r2SCAN meta-GGA run on amorphous InGaZnO4 of low density (5.53 g/cm³), Zn atom (bonded to 4 O; 3.32 Å from the defect) at an O vacancy holding one H (charge -1; as H on metal; the missing O was bonded to 1 In, 1 Ga and 2 Zn; nearest metals Zn at 1.9 Å, Ga at 1.9 Å, In at 2.3 Å, Zn at 2.4 Å and Ga at 3.5 Å) (remark: not checked against measurements; a learned potential made the glass; it may ionize in a larger cell; metals trap two of the electrons, and in HSE06 such forms are almost never as stable as charge +1; without the cell's charged background, about 0.2 eV higher per unit of positive charge; with the core hole its sign may differ) finished: initial-state Zn 1s core-level binding energy shift relative to the Zn average in the defect-free film = -0.04 eV, Zn 1s BE shift (initial state only, same atom, defective minus pristine) = -0.06 eV